First-principles data

Q: What does BEEF-vdW give for substitutional Ni on the Li site (Ni_Li) in Fr1 Li1 O4 W1 (space group #82) (on 1 of 4 sublattice sites)?
A: The net magnetic moment of the simulation cell (spin only) is 1.001 Bohr magnetons and the highest spin moment of any atom is 0.942 Bohr magnetons.

Q: What does r2SCAN give for a film, in (010) orientation, of Cd1 F4 Ni1 (~10 Å slab cut parallel to {110} of the tetragonal parent structure, with Br occupying the outermost F sites)?
A: The highest spin moment of any atom is 1.757 Bohr magnetons.

Q: What does r2SCAN+rVV10 give for substitutional Ir on the Hg site (Ir_Hg) in cinnabar-type HgO (16.7% Ir doping)?
A: The theoretical gap between the highest occupied and lowest unoccupied levels is 0.000 eV.

Q: What does r2SCAN give for the (10-10) surface of Al2 Co3 Mo3 (space group #155) (film thickness 6.0 Å)?
A: The DOS within ~0.2 eV of E_F is 1.065 states/eV per atom.

Task: estimate the PBEsol result for Ba2MnO3 (space group C2/c) (remark: not the ground state).
Answer: theoretical max. energy gap near E_F 0.369 eV and theoretical gap between the highest occupied and lowest unoccupied levels 0.369 eV

Task: estimate the vdW-DF2 result for the (100) surface of Pt1 Rh1 Ti1 Zn1 (space group #119) (film thickness 8.0 Å).
Answer: work function 4.92 eV

Task: estimate the PBEsol result for Sn substituting for Cr (site 1 of 2) in WMo2CrN4 (space group P3m1) (25% Sn).
Answer: DOS within ~0.4 eV of E_F 0.456 states/eV per atom and spin polarization ratio near the Fermi energy 5.27 %

Q: What does r2SCAN give for Cu1 F6 Pt1 (space group #148)?
A: The net spin moment is 0.12 μ_B/atom.